First-principles data

tetragonal Zr2CaSrO6 (I-42m, No. 121) by r²SCAN -> volume 13.6 A^3/atom
Ta3Mo4 (I4/mmm) by HSE06 -> volume 16.4 A^3/atom
hexagonal Cu3Co2Hf3 (P-62m, No. 189) by r²SCAN -> volume 15.1 A^3/atom
tetragonal ordered Si0.5Sn0.5 (I-4, No. 82), -0.8% biaxial strain in the (001) plane by BEEF-vdW -> hole conductivity effective mass (directional harmonic mean) 0.076 mₑ, elastic strain energy 1.115 meV atom⁻¹, mean biaxial stress (tension positive) -0.801 GPa
PdB2F8 (C2/m) by LDA (remark: doubtful: it includes the strain energy of another functional's geometry) -> formation enthalpy -2.44 eV/atom
pentaerythritol (C5H12O4), at 6 GPa by MS-B86bl -> CBM effective mass 0.79 mₑ
trigonal TeAsBr (P3m1, No. 156) by r2SCAN+rVV10 -> theoretical bandgap 1.11 eV
rhombohedral CdNaI3 (R-3, No. 148) by MACE-MPA-0 (machine-learned potential) -> volume 37.9 A^3/atom
orthorhombic MnPSiO (Pmc2_1, No. 26) by PBEsol -> volume 15.3 A^3/atom
orthorhombic AlZnCo2Rh2Ti2 (Fmm2, No. 42) by SevenNet-l3i5 (machine-learned potential) -> isotropic aggregate V_S 2.208 km s⁻¹, Debye temperature Θ_D from the average sound velocity 312.7 K
rhombohedral In2AgCo2Pd3 (R3m, No. 160) by PBEsol -> volume 15.2 A^3/atom
hexagonal Al3Zn2NiY3 (P-62m, No. 189), +2% uniaxial strain along [0001] by vdW-DF2 -> density of states within about 0.2 eV of the Fermi energy 0.745 states/eV per atom, uniaxial stress σ (positive in tension) 0.646 GPa
tetragonal TlHBr2 (I4/mcm, No. 140) by PET-OMat-S (machine-learned potential) -> lowest optical phonon frequency at Γ (imaginary shown as negative) 22.35 cm^-1
rhombohedral B2Al3NP4 (R3m, No. 160) by PET-MAD-S 1.6 (machine-learned potential) -> volume 14.6 A^3/atom
hexagonal InNi4Pt (P-6m2, No. 187) by SevenNet-l3i5 (machine-learned potential) -> elastic stiffness coefficient c11 170.9 GPa, elastic stiffness coefficient c12 190.5 GPa, elastic stiffness coefficient c13 61.80 GPa, elastic stiffness coefficient c33 307.4 GPa, elastic stiffness coefficient c44 3.57 GPa
tetragonal ZnPt2Sc (P4/mmm, No. 123) by r²SCAN (remark: doubtful) -> mean Fermi velocity ⟨v_F⟩ 7.896 10⁵ m/s